First-principles data

Compound; System; Theory; Remark; Energy change on adsorption of the intact molecule (negative if bound) [eV]
methylated amorphous SiO2 (a model of SiOCH), with 2.8 Si-CH3 and 1.4 OH per nm²; "(1-ethyl-1,4-cyclohexadiene)(ethylbenzene)ruthenium adsorbed on a full inhibitor layer of (dimethylamino)trimethylsilane (bound by SiMe3(NMe2) + H* → SiC3H9* + C2H7N; 0.7 per nm²), 1.45 nm² cell"; optB88-vdW//r²SCAN+rVV10; "not checked against measurements; crowded by its periodic images; one patch of a glass that a learned potential made; the slab may have a lower form"; -1.10
a-Si3N4 with 4.3 NH2/nm² and 4.3 NH/nm²; "(cyclopentadienyl)tris(dimethylamido)hafnium adsorbed on a full inhibitor layer of benzotriazole (bound by benzotriazole + NH2* → C6H4N3* + NH3; 3.4 per nm²), less one molecule per cell,, in-plane cell area 1.16 nm²"; optB88-vdW//r²SCAN+rVV10; "not checked against measurements; one patch of a glass that a learned potential made; the slab has a lower form"; -1.24
clean W(110); "TaCl5 adsorbed on a full inhibitor layer of butanethiol (bound by BuSH → C4H9* + S* + ½ H2; 2.7 per nm²), in-plane cell area 1.48 nm²"; r²SCAN+rVV10; "not checked against measurements; it binds more strongly between the inhibitors"; -0.85
bare TiN(100); "bis(ethylbenzene)molybdenum adsorbed on a full inhibitor layer of butanal (bound by butanal → C4H7O* + ½ H2; 5.6 per nm²), less one molecule per cell,, 1.78 nm² cell"; optB88-vdW//r²SCAN+rVV10; not checked against measurements; -1.15
bare Ru(0001); (dimethylamino)dimethyl(3,3,3-trifluoropropyl)silane adsorbed, 1.01 nm² cell; optB88-vdW//r²SCAN+rVV10; not checked against measurements; -1.36
bare Cu(111); "(cyclopentadienyl)tris(dimethylamido)hafnium adsorbed on a full inhibitor layer of 1,3-dimethylimidazol-2-ylidene (bound by IMe → C5H7N2* + ½ H2; 3.4 per nm²), 1.48 nm² cell"; r²SCAN+rVV10; not checked against measurements; -0.83
amorphous Al2O3 with 7.2 OH per nm²; "MoCl5 adsorbed on a full inhibitor layer of (dimethylamino)dimethyl(octyl)silane (bound by SiMe2(nOct)(NMe2) + H* → SiC10H23* + C2H7N; 2.7 per nm²), less one molecule per cell,, 1.11 nm² cell"; r²SCAN+rVV10; "not checked against measurements; energies may be too low, as the slab itself rearranged; it binds more strongly between the inhibitors; one patch of a glass that a learned potential made; the slab has a lower form"; -0.87